crystal; method; interfacial energy [J m⁻²]
Nb₃Te/4H-SiC (0001̄) Schottky junction; r2SCAN; 1.72
CoZn₁₃/Si (100) Schottky junction; r2SCAN; 0.94
CaMg₂/GaN (0001) Schottky junction; r2SCAN; 0.70
PdGe/β-Ga₂O₃ (2̄01) Schottky junction; r2SCAN; 1.43
K/GaSb (100) Schottky junction; r2SCAN; -0.65
WSi₂/Si (110) Schottky junction, with interfacial Ge; r2SCAN; 1.67
LaPd5 on Ge(111); r2SCAN; -0.74
NbZn₃/Ga₂AsP (001) Schottky junction; r2SCAN; 0.92
Nb5Si3 on Si(111), with segregated Pt; r2SCAN; 0.90
RhTe₂/ZnO (0001̄) Schottky junction; r2SCAN; 1.12
TiSi₂/O-terminated diamond (100) Schottky junction; r2SCAN; -3.97
PdIn on 4H-SiC(0001); r2SCAN; 1.64